Calculated properties

Q: What does DFT-r2SCAN give for BaGa2SiS6 in P1?
A: The ΔEf is -1.2 eV per atom.

Task: estimate the r²SCAN+U result for BaCo3O6 in C2/m.
Answer: ΔEf -1.6 eV per atom

Task: estimate the DFT-r2SCAN result for Cu3FeS4 in I-42m.
Answer: ΔEf -0.4 eV per atom

Task: estimate the r²SCAN+rVV10 result for BiSiTe3 in R-3.
Answer: ΔEf -0.2 eV per atom

Q: What does r²SCAN+U give for K4Fe3F12 in C2/m?
A: The ΔEf is -2.9 eV per atom.

Task: estimate the DFT-r2SCAN result for alpha-V3S.
Answer: ΔEf -0.6 eV per atom

Task: estimate the DFT-r2SCAN result for Zn3BeSe4 in P-43m.
Answer: ΔEf -0.9 eV per atom

Task: estimate the r²SCAN+U result for Na5MnO4 in Pmn21.
Answer: ΔEf -1.7 eV per atom

Q: What does DFT-r2SCAN give for GdMoO4Cl in C2/m?
A: The ΔEf is -2.7 eV per atom.

Task: estimate the r²SCAN+rVV10 result for AgScSnSe4 in Imma.
Answer: ΔEf -0.9 eV per atom

Task: estimate the DFT-r2SCAN result for Bi2Cu2O2SeS in P4mm.
Answer: ΔEf -0.7 eV per atom

Task: estimate the DFT-r2SCAN result for TlCuHfS3 in Cmcm.
Answer: ΔEf -1.2 eV per atom

Q: What does r²SCAN+U give for LiCeO2 in P21/c?
A: The ΔEf is -3.1 eV per atom.

Task: estimate the r²SCAN+U result for LaCr3(BO3)4 in R32.
Answer: ΔEf -2.8 eV per atom

Q: What does r²SCAN+U give for Ba3CoO5 in I4/mcm?
A: The ΔEf is -2.4 eV per atom.

Task: estimate the DFT-r2SCAN result for Sr2GaGeN in P21/m.
Answer: ΔEf -0.8 eV per atom

Measurements on YP (Fm-3m) find a formation enthalpy of -73.7 kcal/mol, or -1.6 eV/atom (NaCl type).
Task: estimate the DFT-r2SCAN result for rock-salt YP in Fm-3m.
Answer: ΔEf -1.9 eV per atom

Q: What does r²SCAN+rVV10 give for MgZnSe2 in Pna21?
A: The ΔEf is -1.1 eV per atom.

Task: estimate the DFT-r2SCAN result for LuBiO2 in R-3m.
Answer: ΔEf -2.6 eV per atom

Task: estimate the r²SCAN+U result for Y2NiCoO6 in P21/c.
Answer: ΔEf -2.6 eV per atom

Task: estimate the DFT-r2SCAN result for EuAl2S4 in Cccm.
Answer: ΔEf -1.7 eV per atom

Q: What does DFT-r2SCAN give for CaRuO3 in P6322?
A: The ΔEf is -2.0 eV per atom.

Q: What does r²SCAN+rVV10 give for Cs2LaCuBr6 in P-3m1?
A: The ΔEf is -1.8 eV per atom.

Task: estimate the DFT-r2SCAN result for Y2TeO6 in P212121.
Answer: ΔEf -2.8 eV per atom

Q: What does DFT-r2SCAN give for RbIn3Cr2O8(OH)6 in R-3m?
A: The ΔEf is -1.6 eV per atom.

Q: What does DFT-r2SCAN give for Cu3TaSe3S in R3m?
A: The ΔEf is -0.6 eV per atom.

Experiment gives BeF2 (P3121) a formation enthalpy of -1026.8 kJ/mol (quartz type, 298 K).
Q: What does DFT-r2SCAN give for alpha-quartz BeF2 in P3121?
A: The ΔEf is -3.5 eV per atom.

Task: estimate the DFT-r2SCAN result for TbCuB5O10 in Ibam.
Answer: ΔEf -2.6 eV per atom

Measurements on Ta2O5 (phase not stated) find a formation enthalpy of -489 kcal/mol (298 K).
Q: What does DFT-r2SCAN give for Ta2O5 in Pbam?
A: The ΔEf is -3.0 eV per atom.

Q: What does DFT-r2SCAN give for FeTi3S6 in P-31c?
A: The ΔEf is -1.3 eV per atom.

Q: What does DFT-r2SCAN give for V2O3(SeO4)2 in C2/c?
A: The ΔEf is -1.4 eV per atom.

Task: estimate the DFT-r2SCAN result for SrGaAlS4 in P4/nbm.
Answer: ΔEf -1.5 eV per atom